cubic Ag2P (Fm-3m) was studied in r2SCAN-L, where its density of states within about 0.4 eV of the Fermi level equals 0.463 states/eV per atom.